1. ordered Sb2S0.5Se2.5, two-dimensional crystal: rVV10 ionization potential 5.40 eV